[PBE0-D3(BJ)/SMD//B3LYP-D4] Si–O bond cleavage in Si(OH)₃-OSiH₃ (a cluster model of SiO₂) by H₃PO₄ together with H₃O⁺ in aqueous solution, 3 further explicit waters, etchant at 1 mol/L, its parts already together, an alternative to the lowest path found, associative path (remark: this method missed its lab check): ΔG‡ at 25 °C (maximum rise in G from the reactants or any prior minimum) = 69.8 kJ mol⁻¹
[HSE06+rVV10 on r2SCAN+rVV10 geometries] one Bi atom on free-standing pristine monolayer InSe, where it lands, in a periodic sheet of 64 atoms: HOMO energy relative to the vacuum level on the atom's side = -5.47 eV, energy of the lowest unoccupied state referenced to the atom-side vacuum level = -4.09 eV
[optB88-vdW//rev-vdW-DF2] the reaction cyclo[CCHCHCCHCH]* → CHCHCCHCHC* on W(110) (remark: not checked against measurements): surface reaction energy ΔE, each adsorbate in its own cell = -1.39 eV
[r2SCAN+rVV10] amorphous Si₂₈B₂₄N₅₄C₈H₁₀ cell representing SiBCN with 8 at.% H, reaction Si-N + HF → Si-F + H-N of one molecule with one Si-N bond, at one 1.78 Å bond picked as typical, with the attacked Si bonded to 4 N, and the leaving N to 3 Si at angles of 111° and 122° to the bond (remark: this method missed its lab check on reaction energies; the glass is a bond-switching model; this glass's gap and easiest reactions may be those of defects): overall reaction energy from the free gas molecule and guest-free glass to the product (negative if downhill) = -0.79 eV
[B2GP-PLYP-D3(BJ)//ωB97X-D3(BJ)] the gas-phase dissociative electron attachment e⁻ + SiHCl → SiCl + H⁻ (remark: not checked against measurements): thermochemical threshold at 0 K = 2.50 eV
[HSE06 (partly with r2SCAN force constants) + T-matrix and Boltzmann transport] cubic indium monophosphide (#216), Cl incorporated on the P sublattice (Cl_{P}), charge +2, no free-carrier scattering, 1e20 defects/cm³ (remark: the same calculation in r2SCAN missed its lab check on dopants that give free carriers): ⟨τ_ph-def⁻¹⟩ at 0.5 THz (mass difference only) = 6.8e-05 ns⁻¹, ⟨τ_ph-def⁻¹⟩ at 1 THz (mass difference only) = 0.0014 ns⁻¹, ⟨τ_ph-def⁻¹⟩ at 1.5 THz (mass difference only) = 0.011 ns⁻¹, ⟨τ_ph-def⁻¹⟩ at 2 THz (mass difference only) = 0.061 ns⁻¹, ⟨τ_ph-def⁻¹⟩ at 3 THz (mass difference only) = 0.040 ns⁻¹
[RPBE ΔSCF on r2SCAN+rVV10 geometries] Ru(0001), with a quarter layer of O in hcp hollows (2×2), surface Ru atom (bonded to O and 9 Ru, and to Br of the adsorbate; 1.1 Å below the adsorbate-free surface's top heavy atom; one of 3 alike) beside adsorbed atomic Br, coverage 0.99 per nm²: ruthenium 3d5/2 electron binding energy below the Fermi level after calibration against a single experimental peak = 280.18 eV, XPS chemical shift of Ru 3d5/2 from the substrate component = 0.18 eV
[harmonic transition-state theory on r2SCAN+rVV10//rev-vdW-DF2] surface reaction HF(ads) → F(ads) + H(ads) on Al/Ir-terminated IrAl(110) (remark: the same calculation in rev-vdW-DF2 missed its lab check on barriers): decadic logarithm of the forward rate coefficient in s⁻¹ at 200 °C = 12.6, decadic logarithm of the forward rate coefficient in s⁻¹ at 300 °C = 12.5, decadic logarithm of the forward rate coefficient in s⁻¹ at 400 °C = 12.5, log10 of the reverse rate constant in s⁻¹ at 300 °C, per site at unit coverages = 3.0, base-10 logarithm of the reactive sticking coefficient at 300 °C = -0.1
[ωB97M-V/SMD//B3LYP-D4] third transition state in the aqueous cleavage of the Ge-H bond of Ge(SiH3)(OH)2-H (a cluster model of SiGe) by F⁻, 3 further explicit waters, etchant at 1 mol/L, associative path; at this point: H transfer: q_IAO(central Ge) = 1.32 e, IAO atomic charge on the departing H atom = -0.46 e
[ωB97X-D3(BJ)] product complex of the gas-phase ligand exchange CuCl + Al(N(CH3)2)3 → Cu(N(CH3)2) + Al(N(CH3)2)2Cl, singlet: Cu–Cl distance (bond broken in the reaction) = 3.45 angstrom, Mayer bond order of the Cu–Cl bond broken in the reaction = 0.00, Al–N distance (bond broken in the reaction) = 1.93 angstrom, Mayer bond order of the Al–N bond broken in the reaction = 0.64, r_Cu–N (bond formed during the reaction) = 2.02 angstrom, Mayer bond order of the new Cu–N bond made by the reaction = 0.53
[harmonic transition-state theory on optB88-vdW//rev-vdW-DF2] bond cleavage in adsorbed Mo(OH) yielding MoO* + H* on the Mo/Si termination of tetragonal MoSi₂(110) (remark: the same calculation in rev-vdW-DF2 missed its lab check on barriers): decadic logarithm of the forward rate coefficient in s⁻¹ at 200 °C = 0.3, decadic logarithm of the forward rate coefficient in s⁻¹ at 300 °C = 2.3, decadic logarithm of the forward rate coefficient in s⁻¹ at 400 °C = 3.7, log10 of the reverse rate constant in s⁻¹ at 300 °C, per site at unit coverages = 2.4
[LAK ΔSCF on r2SCAN geometries] amorphous Al₂O₃ capacitor with TiN(001) electrodes and 5.2 excess O atoms per nm², O atom (bonded to 1 Ti at 1.70 Å and 1 Al at 1.84 Å with an angle of 172°; 1.9 Å into the amorphous Al2O3 from the electrode's outer plane) in a stack (remark: atoms' shifts narrowly missed their lab check; one small model of the interface; the stack has a lower, rebuilt form; the shift's zero is unsure by a few tenths of an eV): O 1s binding energy shift relative to the average in amorphous Al₂O₃ at 3 to 5.5 Å from the metal = -1.44 eV